crystal  symmetry  functional  result
ScZr4S8  #166  r2SCAN  interband contribution to ε2 at 0.5 eV 7.1; interband contribution to ε2 at 0.75 eV 6.2; interband contribution to ε2 at 1 eV 2.5; interband contribution to ε2 at 1.25 eV 1.2; interband contribution to ε2 at 1.5 eV 2.1; interband contribution to ε2 at 2 eV 2.0
Cs2Sr2NpO6  #12  r2SCAN  net spin moment 0.09 μB per atom
KAgSe  #194  r2SCAN+rVV10  electron DOS effective mass 0.13 m_e; effective density of states in the conduction band at 300 K 1.1e+18 per cm³; energy of the next conduction band above the lowest one 0.87 eV; hole effective mass 0.41 m_e; m*_DOS,h 1.1 m_e; effective DOS Nv (T = 300 K) 2.7e+19 per cm³
VNiB2  #62  r2SCAN  E_f -0.56 eV atom⁻¹
SrB4S7  #31  r2SCAN shifted to the HSE06 gap  direct optical absorption onset E_onset at 1 μm⁻¹ 4.12 eV; calculated onset–gap separation (E_onset − E_gap) 0.25 eV; direct optical absorption onset E_onset at 10 μm⁻¹ 4.38 eV; direct-transition absorption coefficient α(589 nm) 0.00 per μm; limiting efficiency of a 0.5-micrometre-thick solar cell based on the direct absorption spectrum 0.0 %
Y5As4Se  Immm  r2SCAN  C11 154 GPa; C12 26.6 GPa; C13 64.6 GPa; C22 199 GPa; C23 26.6 GPa; C33 152 GPa
C12H20N10O6Zn  P-1  r2SCAN+rVV10 shifted to the HSE06 gap  refractive index at 589 nm for light polarized at 9° to a 1.49; principal refractive index at 589 nm (47° from b) 1.80; refractive index at 589 nm at 42° to the c axis 1.94
Mn2ScInO6  #146  r2SCAN+U  modulus of rigidity (G) 74.9 GPa; elastic modulus (E) 197 GPa; transverse contraction ratio 0.31; ρ_calc 5.43 g/cm³; K 171 GPa; elastic anisotropy index Aᵁ 0.12
TiPdAg  #107  r2SCAN  mean atoms-in-molecules (AIM) charge on Ti 1.51 e; mean atoms-in-molecules (AIM) charge on Pd -0.94 e; mean atoms-in-molecules (AIM) charge on Ag -0.57 e
BaCu2MnCl8  C2/m  r2SCAN+U+rVV10  E_f -1.43 eV atom⁻¹
Ca2MgPd2  #71  r2SCAN  incompressibility 59 GPa
MoNi12Cu3  #123  r2SCAN  E_f 0.03 eV atom⁻¹
Mg2Pd8Ga  #12  r2SCAN  mean interband ε″ (800–2500 nm) 40
Ca2AlGe3  #62  r2SCAN  closest Ge–Ge contact distance 2.48 Å; nearest-neighbour bond length d(Al–Ge) 2.57 Å; nearest-neighbour bond length d(Ca–Ge) 3.03 Å
YCl2  #160  r2SCAN+rVV10  effective mass of holes in the a–b plane 0.52 m_e; hole mass parallel to the c-axis 1.0 m_e
Ba2GeSe5  P21/c  r2SCAN+rVV10  nearest-neighbour bond length d(Ge–Se) 2.35 Å; closest Se–Se contact distance 2.38 Å; nearest-neighbour bond length d(Ba–Se) 3.23 Å